Computed values

LuTaS<sub>4</sub> (P2/m) by rVV10 (remark: doubtful: the gap is so narrow that the bands may be crossed or inverted) → calculated band gap 0.1 eV
Ag<sub>2</sub>SnP<sub>2</sub> (P-3m1) by MS2 → density of states within about 0.4 eV of the Fermi level 0.375 states/eV per atom
Ni<sub>3</sub>Pd<sub>3</sub>Sn<sub>2</sub> (Pmm2), (1,1) superlattice by mBEEF → density of states within about 0.4 eV of the Fermi level 0.709 states/eV per atom
TaNbTe4 (P3m1), 4 + 4 superlattice by r2SCAN+D3(BJ) → density 8.097 g/cm³, mean distance to the nearest neighbour 2.792 Å, lattice constant a 3.686 Å, lattice constant c 54.69 Å, mean distance from Nb to its 6 nearest neighbours 2.796 Å, mean distance from Ta to its 6 nearest neighbours 2.791 Å